DFT results

[hybrid DFT (HSE06)] Cd2GeSiP4 in #82, hydrogen interstitial defect (H_i): (−1/+1) level relative to the valence band maximum = 1.40 eV, (−1/+1) level's depth below the conduction band minimum = 0.68 eV
[DFT (r2SCAN)] SrCaSi in Pnma, self-trapped hole (remark: no self-trapped carrier was found): trapping energy = 0.00 eV